Simulation summary

gas-phase reaction GaCl2(NMe2) → GaCl(NMe2) + Cl
functional: a collision-limit estimate on PBE0-D3(BJ)
remark: not checked against measurements
upper-limit estimate of log10(k_∞ / s⁻¹) at T = 200 °C: -28.8
upper-limit estimate of log10(k_∞ / s⁻¹) at T = 300 °C: -20.8
upper-limit estimate of log10(k_∞ / s⁻¹) at T = 400 °C: -15.2

gas-phase reaction Si(NHtBu)4 → Si(NHtBu)3 + NHtBu
functional: a collision-limit estimate on r2SCAN-D4//PBE0-D3(BJ)
remark: not checked against measurements
upper-limit estimate of log10(k_∞ / s⁻¹) at T = 200 °C: -22.2
upper-limit estimate of log10(k_∞ / s⁻¹) at T = 300 °C: -14.6
upper-limit estimate of log10(k_∞ / s⁻¹) at T = 400 °C: -9.3

gas-phase reaction InCl2(OAc) → InCl2 + OAc
functional: a collision-limit estimate on r2SCAN-D4//PBE0-D3(BJ)
remark: not checked against measurements
upper-limit estimate of log10(k_∞ / s⁻¹) at T = 200 °C: -19.8
upper-limit estimate of log10(k_∞ / s⁻¹) at T = 300 °C: -12.9
upper-limit estimate of log10(k_∞ / s⁻¹) at T = 400 °C: -8.1

gas-phase reaction BEt2 → BEt + Et
functional: a collision-limit estimate on CCSD(T)//PBE0-D3(BJ)
remark: not checked against measurements
upper-limit estimate of log10(k_∞ / s⁻¹) at T = 200 °C: -12.8
upper-limit estimate of log10(k_∞ / s⁻¹) at T = 300 °C: -7.2
upper-limit estimate of log10(k_∞ / s⁻¹) at T = 400 °C: -3.3

gas-phase reaction AlCl2(NMe2) → AlCl2 + NMe2
functional: a collision-limit estimate on r2SCAN-D4//PBE0-D3(BJ)
remark: not checked against measurements
upper-limit estimate of log10(k_∞ / s⁻¹) at T = 200 °C: -19.9
upper-limit estimate of log10(k_∞ / s⁻¹) at T = 300 °C: -13.0
upper-limit estimate of log10(k_∞ / s⁻¹) at T = 400 °C: -8.2

the gas-phase reaction [In(NEt2)3]2 → 2 In(NEt2)3
functional: a collision-limit estimate on PBE0-D3(BJ)
remark: not checked against measurements
upper-limit estimate of log10(k_∞ / s⁻¹) at T = 200 °C: 4.2
upper-limit estimate of log10(k_∞ / s⁻¹) at T = 300 °C: 7.4
upper-limit estimate of log10(k_∞ / s⁻¹) at T = 400 °C: 9.5

the gas-phase reaction Y(dmp)3 → Y(dmp)2 + dmp, dmp: 3-dimethylaminopropyl
functional: a collision-limit estimate on PBE0-D3(BJ)
remark: not checked against measurements; the functionals disagree widely
upper-limit estimate of log10(k_∞ / s⁻¹) at T = 200 °C: -13.3
upper-limit estimate of log10(k_∞ / s⁻¹) at T = 300 °C: -7.2
upper-limit estimate of log10(k_∞ / s⁻¹) at T = 400 °C: -2.9

gas-phase reaction Sb(NCO)3 → Sb(NCO)2 + NCO
functional: a collision-limit estimate on PBE0-D3(BJ)
remark: not checked against measurements
upper-limit estimate of log10(k_∞ / s⁻¹) at T = 200 °C: -17.7
upper-limit estimate of log10(k_∞ / s⁻¹) at T = 300 °C: -11.4
upper-limit estimate of log10(k_∞ / s⁻¹) at T = 400 °C: -7.0

gas-phase reaction GaH2(OtBu) → GaH(OtBu) + H
functional: a collision-limit estimate on CCSD(T)//PBE0-D3(BJ)
remark: not checked against measurements
upper-limit estimate of log10(k_∞ / s⁻¹) at T = 200 °C: -20.2
upper-limit estimate of log10(k_∞ / s⁻¹) at T = 300 °C: -13.7
upper-limit estimate of log10(k_∞ / s⁻¹) at T = 400 °C: -9.2

gas-phase reaction V(O)Me3 → V(O)Me2 + Me
functional: a collision-limit estimate on ωB97M-V//PBE0-D3(BJ)
remark: not checked against measurements
upper-limit estimate of log10(k_∞ / s⁻¹) at T = 200 °C: -6.9
upper-limit estimate of log10(k_∞ / s⁻¹) at T = 300 °C: -2.5
upper-limit estimate of log10(k_∞ / s⁻¹) at T = 400 °C: 0.6

gas-phase reaction BMe2(hfac) → BMe2 + hfac, hfac: hexafluoroacetylacetonato
functional: a collision-limit estimate on PBE0-D3(BJ)
remark: not checked against measurements
upper-limit estimate of log10(k_∞ / s⁻¹) at T = 200 °C: -37.6
upper-limit estimate of log10(k_∞ / s⁻¹) at T = 300 °C: -27.2
upper-limit estimate of log10(k_∞ / s⁻¹) at T = 400 °C: -20.0

gas-phase reaction TaI5 → TaI4 + I
functional: a collision-limit estimate on r2SCAN-D4//PBE0-D3(BJ)
remark: not checked against measurements
upper-limit estimate of log10(k_∞ / s⁻¹) at T = 200 °C: -3.3
upper-limit estimate of log10(k_∞ / s⁻¹) at T = 300 °C: 0.3
upper-limit estimate of log10(k_∞ / s⁻¹) at T = 400 °C: 2.8

gas-phase reaction GaCpCl2 → GaCl2 + Cp
functional: a collision-limit estimate on ωB97M-V//PBE0-D3(BJ)
remark: not checked against measurements
upper-limit estimate of log10(k_∞ / s⁻¹) at T = 200 °C: -8.2
upper-limit estimate of log10(k_∞ / s⁻¹) at T = 300 °C: -3.4
upper-limit estimate of log10(k_∞ / s⁻¹) at T = 400 °C: 0.0

gas-phase reaction Co(Me-amd)2 → Co(Me-amd) + Me-amd, Me-amd: N,N'-dimethylacetamidinato
functional: a collision-limit estimate on ωB97M-V//PBE0-D3(BJ)
remark: not checked against measurements; a ground state's spin is unsure
upper-limit estimate of log10(k_∞ / s⁻¹) at T = 200 °C: -24.3
upper-limit estimate of log10(k_∞ / s⁻¹) at T = 300 °C: -16.6
upper-limit estimate of log10(k_∞ / s⁻¹) at T = 400 °C: -11.2

gas-phase reaction SnCl4(NH3) → SnCl4 + NH3
functional: a collision-limit estimate on ωB97M-V//PBE0-D3(BJ)
remark: not checked against measurements
upper-limit estimate of log10(k_∞ / s⁻¹) at T = 200 °C: 10.2
upper-limit estimate of log10(k_∞ / s⁻¹) at T = 300 °C: 11.3
upper-limit estimate of log10(k_∞ / s⁻¹) at T = 400 °C: 12.1

gas-phase reaction SiPh4 → SiPh3 + Ph
functional: a collision-limit estimate on r2SCAN-D4//PBE0-D3(BJ)
remark: not checked against measurements
upper-limit estimate of log10(k_∞ / s⁻¹) at T = 200 °C: -21.3
upper-limit estimate of log10(k_∞ / s⁻¹) at T = 300 °C: -13.9
upper-limit estimate of log10(k_∞ / s⁻¹) at T = 400 °C: -8.8

gas-phase reaction VOI3 → VOI2 + I
functional: a collision-limit estimate on PBE0-D3(BJ)
remark: not checked against measurements
upper-limit estimate of log10(k_∞ / s⁻¹) at T = 200 °C: -2.8
upper-limit estimate of log10(k_∞ / s⁻¹) at T = 300 °C: 0.7
upper-limit estimate of log10(k_∞ / s⁻¹) at T = 400 °C: 3.2

gas-phase reaction [GaH2(OMe)]2 → 2 GaH2(OMe)
functional: a collision-limit estimate on r2SCAN-D4//PBE0-D3(BJ)
remark: not checked against measurements
upper-limit estimate of log10(k_∞ / s⁻¹) at T = 200 °C: -1.5
upper-limit estimate of log10(k_∞ / s⁻¹) at T = 300 °C: 2.1
upper-limit estimate of log10(k_∞ / s⁻¹) at T = 400 °C: 4.7

gas-phase reaction SnHMe3 → SnMe3 + H
functional: a collision-limit estimate on CCSD(T)//PBE0-D3(BJ)
remark: not checked against measurements
upper-limit estimate of log10(k_∞ / s⁻¹) at T = 200 °C: -18.9
upper-limit estimate of log10(k_∞ / s⁻¹) at T = 300 °C: -12.7
upper-limit estimate of log10(k_∞ / s⁻¹) at T = 400 °C: -8.3

gas-phase reaction Li(OH) → Li + OH
functional: a collision-limit estimate on ωB97M(2)//PBE0-D3(BJ)
remark: not checked against measurements
upper-limit estimate of log10(k_∞ / s⁻¹) at T = 200 °C: -30.7
upper-limit estimate of log10(k_∞ / s⁻¹) at T = 300 °C: -22.6
upper-limit estimate of log10(k_∞ / s⁻¹) at T = 400 °C: -16.9

the gas-phase reaction BiH → Bi + H
functional: a collision-limit estimate on ωB97M-V//PBE0-D3(BJ)
remark: not checked against measurements; spin-orbit coupling is treated only roughly
upper-limit estimate of log10(k_∞ / s⁻¹) at T = 200 °C: -8.2
upper-limit estimate of log10(k_∞ / s⁻¹) at T = 300 °C: -4.1
upper-limit estimate of log10(k_∞ / s⁻¹) at T = 400 °C: -1.2

gas-phase reaction P(SH)3 → P(SH)2 + SH
functional: a collision-limit estimate on r2SCAN-D4//PBE0-D3(BJ)
remark: not checked against measurements
upper-limit estimate of log10(k_∞ / s⁻¹) at T = 200 °C: -8.7
upper-limit estimate of log10(k_∞ / s⁻¹) at T = 300 °C: -4.0
upper-limit estimate of log10(k_∞ / s⁻¹) at T = 400 °C: -0.7

gas-phase reaction P(OH) → P + OH
functional: a collision-limit estimate on PBE0-D3(BJ)
remark: not checked against measurements
upper-limit estimate of log10(k_∞ / s⁻¹) at T = 200 °C: -25.1
upper-limit estimate of log10(k_∞ / s⁻¹) at T = 300 °C: -18.0
upper-limit estimate of log10(k_∞ / s⁻¹) at T = 400 °C: -13.1

gas-phase reaction Ca(dmamp)2 → Ca(dmamp) + dmamp, dmamp: 1-dimethylamino-2-methyl-2-propoxo
functional: a collision-limit estimate on CCSD(T)//PBE0-D3(BJ)
remark: not checked against measurements; the program warned about an electronic state
upper-limit estimate of log10(k_∞ / s⁻¹) at T = 200 °C: -32.0
upper-limit estimate of log10(k_∞ / s⁻¹) at T = 300 °C: -22.8
upper-limit estimate of log10(k_∞ / s⁻¹) at T = 400 °C: -16.3